- orthorhombic Ba$_2$MnO$_4$ (space group Pnma): r2SCAN+U gap slope with pressure 2.8 meV/GPa, computed gap slope with log volume -0.19 eV, computed least direct gap slope with log volume -0.19 eV, log moment slope with log volume 0.13, hydrostatic bulk modulus 68.6 GPa
- triclinic PtB$_2$S$_4$O$_{16}$ (space group P$\bar{1}$): r2SCAN+rVV10 gap slope with pressure 31.7 meV/GPa, computed gap slope with log volume -0.67 eV, computed least direct gap slope with log volume -0.72 eV, hydrostatic bulk modulus 21.2 GPa
- orthorhombic Y$_2$TiSnO$_7$ (space group Imma): r²SCAN gap slope with pressure 5.3 meV/GPa, computed gap slope with log volume -1.03 eV, hydrostatic bulk modulus 193 GPa
- tetragonal Ag$_2$CdO$_4$ (space group I4$_1$/a): r²SCAN gap slope with pressure 1.1 meV/GPa, computed gap slope with log volume -0.14 eV, hydrostatic bulk modulus 123 GPa
- chalcopyrite CdSiSb$_2$: r2SCAN+rVV10 gap slope with pressure 119 meV/GPa, computed gap slope with log volume -6.36 eV, computed least direct gap slope with log volume -6.36 eV, hydrostatic bulk modulus 53.6 GPa
- monoclinic BaSi$_7$N$_{10}$ (space group Pc): r²SCAN gap slope with pressure 6.8 meV/GPa, computed gap slope with log volume -1.19 eV, computed least direct gap slope with log volume -2.10 eV, hydrostatic bulk modulus 176 GPa
- monoclinic sodium hexafluoroaluminate (space group P2$_1$/c): r²SCAN gap slope with pressure 115 meV/GPa, computed gap slope with log volume -6.66 eV, computed least direct gap slope with log volume -6.91 eV, hydrostatic bulk modulus 58.1 GPa
- C6H6N2O4 (space group Pc): r2SCAN+rVV10 gap slope with pressure -58.6 meV/GPa, computed gap slope with log volume 1.08 eV, computed least direct gap slope with log volume 1.12 eV, hydrostatic bulk modulus 18.4 GPa
- monoclinic K$_2$Li$_3$FeO$_4$ (space group P2$_1$/c): r2SCAN+U gap slope with pressure -8.8 meV/GPa, computed gap slope with log volume 0.55 eV, computed least direct gap slope with log volume 0.55 eV, log moment slope with log volume 0.02, hydrostatic bulk modulus 62.4 GPa
- triclinic RbLiN$_2$H$_4$S$_2$O$_6$ (space group P$\bar{1}$): r²SCAN gap slope with pressure 163 meV/GPa, computed gap slope with log volume -3.55 eV, computed least direct gap slope with log volume -3.67 eV, hydrostatic bulk modulus 21.8 GPa
- hexagonal cesium acetylide (space group P$\bar{6}$2m): r²SCAN gap slope with pressure -1.0 meV/GPa, computed gap slope with log volume 0.02 eV, computed least direct gap slope with log volume 0.01 eV, hydrostatic bulk modulus 16.9 GPa
- triclinic Ca$_2$TiSnSi$_2$O$_{10}$ (space group P$\bar{1}$): r²SCAN gap slope with pressure 24.1 meV/GPa, computed gap slope with log volume -2.89 eV, computed least direct gap slope with log volume -2.99 eV, hydrostatic bulk modulus 120 GPa
- tetragonal Ba$_4$PbS$_5$ (space group I4): r2SCAN+rVV10 gap slope with pressure -78.1 meV/GPa, computed gap slope with log volume 3.54 eV, computed least direct gap slope with log volume 2.15 eV, hydrostatic bulk modulus 45.3 GPa
- triclinic Ta$_3$V(PO$_4$)$_6$ (space group P1): r2SCAN+U gap slope with pressure 0.5 meV/GPa, computed gap slope with log volume -0.04 eV, computed least direct gap slope with log volume 0.01 eV, log moment slope with log volume -0.02, hydrostatic bulk modulus 70.8 GPa
- orthorhombic iron disulfide: r²SCAN gap slope with pressure 10.3 meV/GPa, computed gap slope with log volume -1.59 eV, computed least direct gap slope with log volume -0.91 eV, hydrostatic bulk modulus 155 GPa [experiment: bulk modulus 146.5 GPa (marcasite, 298 K, DAC XRD compression); FeS2 (pyrite, Pa-3): pressure slope of the gap -11.3 meV/GPa (linear decrease up to 28 GPa)]
- cubic LiScPdSn (space group F$\bar{4}$3m): r²SCAN gap slope with pressure 16.7 meV/GPa, computed gap slope with log volume -1.66 eV, computed least direct gap slope with log volume -1.64 eV, hydrostatic bulk modulus 99.5 GPa